Within r2SCAN ΔSCF on r2SCAN+rVV10 geometries, a surface Ru atom (bonded to H and 9 Ru, and to C and Si of the adsorbate; 0.1 Å above the adsorbate-free surface's top heavy atom; one of 2 alike) beside reacted SiHMe3 (split into C3H9Si (on Ru) and H (on Ru)) on pristine Ru(0001) (coverage 0.99 per nm²) (remark: its lab check passed, but had no case like this; other products may be lower) is found to have a core-level Ru 3d5/2 binding energy (from the Fermi level, calibrated to one measured line) of 279.74 eV, a core-level Ru 3d5/2 binding-energy shift (relative to the substrate's own line) of -0.26 eV, an initial-state part of the Ru 3d5/2 shift (relative to the substrate's own line) of -0.21 eV and a final-state (screening) part of the Ru 3d5/2 shift (relative to the substrate's own line) of -0.05 eV.